First-principles data

DFT-HSE06 predicts that the (101) surface of Mo4BSi in P4/mcc (3.7 Å film) has a work function φ of 4.01 eV.
DFT-PBEsol predicts that a neutral yttrium vacancy defect (Vac_{Y}) (site 1 of 2) in tetragonal AsSi5Y8 in I-4 (28-site supercell) has a mean density of states in a window of roughly ±0.4 eV centred on E_F of 0.454 states/eV per atom.
DFT-r2SCAN gives a cobalt-for-silicon substitution (Co_{Si}) in C40 chromium disilicide in P6222 (1/18 substitution) a ΔE_sub of 1.00 eV.
DFT-r2SCAN predicts that a gold-for-palladium substitution (Au_{Pd}) (14-fold site) in orthorhombic BPd3 in Pnma (1/24 substitution) has an a of 5.488 angstrom, a b-axis lattice constant of 7.652 angstrom, a cell length c of 4.874 angstrom, a mean dopant–neighbour distance over the 2 closest atoms of 2.269 angstrom and a relative change in mean atomic volume of 0.642 %.